Calculated properties

1. Sr₂Os₄GeP₃ (space group Amm2), under an applied pressure of 3 GPa: r2SCAN density of states within about 0.2 eV of the Fermi energy 0.352 states/eV per atom
2. MnFe₂Pb₃ (space group Cmmm): r2SCAN density of states within about 0.2 eV of the Fermi energy 0.686 states/eV per atom, spin polarization near EF -51.56 %, maximum site-projected spin moment 3.874 Bohr magnetons
3. C6H6ClNO (space group P21): rVV10 theoretical density 1.582 g/cm^3, avg. NN distance rNN 1.178 Å, cell parameter a 3.823 Å, b-axis lattice constant 8.768 Å, c lattice constant 8.999 Å, ∠(a, c) of the conventional cell 92.12 °
4. LiYPo2 (space group R-3m): PET-MAD-S 1.6 (machine-learned potential) elastic stiffness constant C44 10.00 GPa, Poisson's ratio (Voigt–Reuss–Hill average) 0.284, longitudinal sound velocity vl (polycrystalline) 2.807 km/s, transverse elastic wave velocity in the polycrystal 1.540 km/s, Debye temperature from elastic constants 163.4 K
5. RhNiAl2 (space group Fm-3m): LDA density of states within about 0.2 eV of the Fermi energy 0.587 states/eV per atom, ⟨vF⟩ 5.079 10⁵ m/s
6. Au₂AlInS₄ (space group P222₁): PBEsol V/N 22 Å3/atom
7. Mo₂O₂ICl₇ (space group P1): r2SCAN+rVV10 longest Cl bond length in the first coordination shell 2.308 Å
8. HfTi₂SSe₅ (space group P3m1): LDA (remark: doubtful: it includes the strain energy of another functional's geometry) enthalpy of formation -1.3 eV atom⁻¹
9. Au₆In₅ (space group C2/m), -1.5% strain applied along the [100] axis: r2SCAN V/N 21 Å3/atom
10. NbAsO₅ (space group P4/nmm): PBEsol enthalpy of formation -2.0 eV atom⁻¹
11. YTi₂N₃ (space group I4/mmm): r2SCAN V/N 11 Å3/atom
12. In₂Sb₂Se₃Te₃ (space group P2/m): rVV10 enthalpy of formation -0.2 eV atom⁻¹